crystal, system, method, remark, result
bare (0001) face of cobalt, "reaction Ru(EtCp)2 → C14H17Ru* + H* (by C-H scission; Ru(EtCp)2 = bis(ethylcyclopentadienyl)ruthenium) at a full inhibitor layer of acetylacetone (enol) (bound by Hacac → C5H7O2* + ½ H2; 2.7 per nm²), less one molecule per cell,, A = 1.47 nm², P = 10 Pa", transition-state theory on rev-vdW-DF2//r2SCAN+rVV10, "not checked against measurements; an unconfirmed saddle; assumes that the H is carried off; the inhibitors move aside, over an unknown barrier; with estimated vibrations", "log10 of the net rate per site in s⁻¹, ignoring competing reactions (150 °C) 0.5; log10 of the net rate per site in s⁻¹, ignoring competing reactions (250 °C) 0.1; log10 of the net rate per site in s⁻¹, ignoring competing reactions (350 °C) -0.1"
bare (110) face of tungsten, "reaction Mo(CO)6 → Mo(CO)5* + CO* at a full inhibitor layer of ethanethiol (bound by EtSH → C2H5S* + ½ H2; 6.1 per nm²), A = 1.48 nm², P = 10 Pa", transition-state theory on optB88-vdW//r2SCAN+rVV10, "not checked against measurements; the inhibitors move aside, over an unknown barrier; with estimated vibrations", "log10 of the net rate per site in s⁻¹, ignoring competing reactions (150 °C) -29.3; log10 of the net rate per site in s⁻¹, ignoring competing reactions (250 °C) -24.2; log10 of the net rate per site in s⁻¹, ignoring competing reactions (350 °C) -20.7"
amorphous SiO2 surface bearing 4.1 OH groups per nm², "reaction WF6 → WF5* + F* at a full inhibitor layer of (dimethylamino)trimethylsilane (bound by SiMe3(NMe2) + H* → SiC3H9* + C2H7N; 2.8 per nm²), less one molecule per cell,, A = 1.45 nm², P = 10 Pa", transition-state theory on r2SCAN+rVV10, "not checked against measurements; an unconfirmed saddle; one patch of a glass that a learned potential made; the product can fall back, so it assumes a further step that takes 1 s; the slab has a lower form; with estimated vibrations", "log10 of the net rate per site in s⁻¹, ignoring competing reactions (250 °C) -7.5; log10 of the net rate per site in s⁻¹, ignoring competing reactions (400 °C) -9.0; log10 of the net rate per site in s⁻¹, ignoring competing reactions (550 °C) -9.9"
bare Ru(0001), "reaction Ru(tmm)(CO)3 → Ru(tmm)(CO)2* + CO* (Ru(tmm)(CO)3 = tricarbonyl(trimethylenemethane)ruthenium) at a full inhibitor layer of N,N-dimethylaniline (bound by PhNMe2 → C8H10N* + ½ H2; 1.9 per nm²), 1.57 nm² cell, gas at 10 Pa", transition-state theory on rev-vdW-DF2//r2SCAN+rVV10, "not checked against measurements; from a constrained structure, not a true saddle; the inhibitors move aside, over an unknown barrier; the top may be a constrained point on the way into the layer; with estimated vibrations", "log10 of the net rate per site in s⁻¹, ignoring competing reactions (150 °C) -12.6; log10 of the net rate per site in s⁻¹, ignoring competing reactions (250 °C) -10.4; log10 of the net rate per site in s⁻¹, ignoring competing reactions (350 °C) -8.9"
amorphous Al2O3 surface bearing 7.2 OH groups per nm², "reaction O-H* + Hf(NMe2)4 → O-Hf(NMe2)3* + HNMe2 (Hf(NMe2)4 = tetrakis(dimethylamido)hafnium) at a full inhibitor layer of acetic acid (bound by AcOH + OH* → C2H3O2* + H2O; 5.4 per nm²), A = 1.11 nm², P = 10 Pa", transition-state theory on HSE06-D3(BJ)//r2SCAN+rVV10, "not checked against measurements; a surface atom is drawn up, over an unknown barrier; one patch of a glass that a learned potential made; the reference layer relaxed to a lower form; the slab has a lower form; with estimated vibrations", "log10 of the net rate per site in s⁻¹, ignoring competing reactions (150 °C) -21.8; log10 of the net rate per site in s⁻¹, ignoring competing reactions (250 °C) -18.7; log10 of the net rate per site in s⁻¹, ignoring competing reactions (350 °C) -16.5"
"amorphous Si2N2O with surface coverages of 1.7 nm⁻² for NH2, 3.4 nm⁻² for OH and 3.4 nm⁻² for NH", "reaction O-H* + RuO4 → O-RuO3(OH)*, A = 1.18 nm², P = 10 Pa", transition-state theory on HSE06-D3(BJ)//r2SCAN+rVV10, "r2SCAN+rVV10 missed its lab check on sticking probabilities; an electron probably moves on adsorption; its edge-sharing tetrahedra may be unusually reactive; its electronic state is in doubt; one patch of a glass that a learned potential made; the product can fall back, so it assumes a further step that takes 1 s; the slab has a lower form", "log10 of the net rate per site in s⁻¹, ignoring competing reactions (150 °C) -17.5; log10 of the net rate per site in s⁻¹, ignoring competing reactions (250 °C) -16.7; log10 of the net rate per site in s⁻¹, ignoring competing reactions (350 °C) -16.1; log10 of the net rate per site in s⁻¹, ignoring competing reactions (450 °C) -15.7"
clean TiN (100) facet, "reaction [C6H5S]* + Ru(EtCp)2 → EtCp* + [C6H5S]Ru(EtCp) (Ru(EtCp)2 = bis(ethylcyclopentadienyl)ruthenium) at a full inhibitor layer of benzenethiol (bound by PhSH → C6H5S* + ½ H2; 2.8 per nm²), less one molecule per cell,, A = 1.78 nm², P = 10 Pa", transition-state theory on r2SCAN+rVV10, "not checked against measurements; a lower path may exist; from a constrained structure, not a true saddle; its electronic state is in doubt; with estimated vibrations", "log10 of the net rate per site in s⁻¹, ignoring competing reactions (150 °C) -33.2; log10 of the net rate per site in s⁻¹, ignoring competing reactions (250 °C) -26.2; log10 of the net rate per site in s⁻¹, ignoring competing reactions (350 °C) -21.6"
a-Si3N4 with 4.3 NH2/nm² and 4.3 NH/nm², "reaction CH3O3S* + H* → MeSO3H at a full inhibitor layer of methanesulfonic acid (bound by MeSO3H + NH2* → CH3SO3* + NH3; 3.4 per nm²), slab cell with a surface area of 1.16 nm²", transition-state theory on ωB97M-V//r2SCAN+rVV10, r2SCAN+rVV10 missed its lab check on layers' densities and losses; a lower path may exist; its edge-sharing tetrahedra may be unusually reactive; one patch of a glass that a learned potential made; the loss may only thin the layer; the slab has a lower form, "log10 of the net rate per site in s⁻¹, ignoring competing reactions (150 °C) -33.4; log10 of the net rate per site in s⁻¹, ignoring competing reactions (250 °C) -23.5; log10 of the net rate per site in s⁻¹, ignoring competing reactions (350 °C) -16.8; log10 of the net rate per site in s⁻¹, ignoring competing reactions (450 °C) -12.0"
Si(100)-(2×1):H with one H per dimer atom, "reaction Si-H* + TiBr4 → Si-Br* + TiHBr3, A = 1.18 nm², P = 10 Pa", transition-state theory on rev-vdW-DF2//r2SCAN+rVV10, this method missed its lab check on sticking probabilities, "log10 of the net rate per site in s⁻¹, ignoring competing reactions (150 °C) -9.1; log10 of the net rate per site in s⁻¹, ignoring competing reactions (250 °C) -7.5; log10 of the net rate per site in s⁻¹, ignoring competing reactions (350 °C) -6.4; log10 of the net rate per site in s⁻¹, ignoring competing reactions (450 °C) -5.6"
amorphous MoO3 with 4.1 OH/nm² (model of the native oxide on Mo), "reaction Hf(OtBu)4 → HfC16H36O4(H)* (in which the surface's O-H bond parts, with what it took from the surface in brackets; Hf(OtBu)4 = tetrakis(tert-butoxo)hafnium), A = 1.46 nm², P = 10 Pa", transition-state theory on r2SCAN+rVV10, "this method missed its lab check on sticking probabilities; no saddle was found; one patch of a glass that a learned potential made; the product can fall back, so it assumes a further step that takes 1 s", "log10 of the net rate per site in s⁻¹, ignoring competing reactions (150 °C) 4.1; log10 of the net rate per site in s⁻¹, ignoring competing reactions (250 °C) 3.4; log10 of the net rate per site in s⁻¹, ignoring competing reactions (350 °C) 0.2; log10 of the net rate per site in s⁻¹, ignoring competing reactions (450 °C) -2.3"
amorphous TiO2 surface bearing 4.1 OH groups per nm², "reaction butanal → C4H7O* + H* (as an enolate), A = 1.46 nm², P = 10 Pa", transition-state theory on ωB97M-V//r2SCAN+rVV10, "r2SCAN+rVV10 missed its lab check on sticking probabilities; a by-product's leaving isn't counted; one patch of a glass that a learned potential made; the product can fall back, so it assumes a further step that takes 1 s; with estimated vibrations", "log10 of the net rate per site in s⁻¹, ignoring competing reactions (150 °C) -10.1; log10 of the net rate per site in s⁻¹, ignoring competing reactions (250 °C) -10.7; log10 of the net rate per site in s⁻¹, ignoring competing reactions (350 °C) -11.3; log10 of the net rate per site in s⁻¹, ignoring competing reactions (450 °C) -11.7"
bare Pt(111), "reaction MoCl5 → MoCl5* (between the inhibitors) at a full inhibitor layer of trimethoxy(propyl)silane (bound by Si(nPr)(OMe)3 → SiC6H15O3* + ½ H2; 1.8 per nm²), 1.67 nm² cell, gas at 10 Pa", transition-state theory on rev-vdW-DF2//r2SCAN+rVV10, "not checked against measurements; from a constrained structure, not a true saddle; its electronic state is in doubt; the adsorbed precursor is ionized, so this holds only at about one per cell; the inhibitors move aside, over an unknown barrier; the product can fall back, so it assumes a further step that takes 1 s; the top may be a constrained point on the way into the layer; with estimated vibrations", "log10 of the net rate per site in s⁻¹, ignoring competing reactions (250 °C) -2.2; log10 of the net rate per site in s⁻¹, ignoring competing reactions (400 °C) -4.8; log10 of the net rate per site in s⁻¹, ignoring competing reactions (550 °C) -6.4"
bare (111) face of copper, "reaction HfCpCl3 → HfCl3* + C5H5* (HfCpCl3 = trichloro(cyclopentadienyl)hafnium), A = 0.88 nm², P = 10 Pa", transition-state theory on optB88-vdW//r2SCAN+rVV10, "r2SCAN+rVV10 missed its lab check on sticking probabilities; the product can fall back, so it assumes a further step that takes 1 s; with estimated vibrations", "log10 of the net rate per site in s⁻¹, ignoring competing reactions (150 °C) -7.1; log10 of the net rate per site in s⁻¹, ignoring competing reactions (250 °C) -8.4; log10 of the net rate per site in s⁻¹, ignoring competing reactions (350 °C) -9.2; log10 of the net rate per site in s⁻¹, ignoring competing reactions (450 °C) -9.8"
amorphous HfO2 surface bearing 6.7 OH groups per nm², "reaction O-H* + Ru(tmm)(CO)3 → O-Ru(CO)3(tmm·H)* (Ru(tmm)(CO)3 = tricarbonyl(trimethylenemethane)ruthenium) at a full inhibitor layer of trimethoxy(propyl)silane (bound by Si(nPr)(OMe)3 + H* → SiC5H13O2* + CH4O; 2.5 per nm²), less one molecule per cell,, A = 1.19 nm², P = 10 Pa", transition-state theory on optB88-vdW//r2SCAN+rVV10, not checked against measurements; one patch of a glass that a learned potential made; other bonds change too; with estimated vibrations, "log10 of the net rate per site in s⁻¹, ignoring competing reactions (150 °C) -7.5; log10 of the net rate per site in s⁻¹, ignoring competing reactions (250 °C) -6.4; log10 of the net rate per site in s⁻¹, ignoring competing reactions (350 °C) -6.7"
bare (110) face of molybdenum, "reaction Ru(EtCp)2 → C14H17Ru* + H* (by C-H scission; Ru(EtCp)2 = bis(ethylcyclopentadienyl)ruthenium) at a full inhibitor layer of acetic acid (bound by AcOH → C2H3O* + O* + ½ H2; 3.9 per nm²), less one molecule per cell,, A = 1.54 nm², P = 10 Pa", transition-state theory on optB88-vdW//r2SCAN+rVV10, not checked against measurements; assumes that the H is carried off; with estimated vibrations, "log10 of the net rate per site in s⁻¹, ignoring competing reactions (150 °C) 2.8; log10 of the net rate per site in s⁻¹, ignoring competing reactions (250 °C) 2.7; log10 of the net rate per site in s⁻¹, ignoring competing reactions (350 °C) 2.1"
hydroxylated monoclinic ZrO2(-111) with 4.5 bridging OH nm⁻², "reaction O-H* + MoOF4 → O-MoF4(OH)*, A = 1.33 nm², P = 10 Pa", transition-state theory on rev-vdW-DF2//r2SCAN+rVV10, "this method missed its lab check on sticking probabilities; includes a rearrangement of the surface; other bonds change too; the product can fall back, so it assumes a further step that takes 1 s; with estimated vibrations", "log10 of the net rate per site in s⁻¹, ignoring competing reactions (150 °C) -4.2; log10 of the net rate per site in s⁻¹, ignoring competing reactions (250 °C) -2.6; log10 of the net rate per site in s⁻¹, ignoring competing reactions (350 °C) -2.3; log10 of the net rate per site in s⁻¹, ignoring competing reactions (450 °C) -2.0"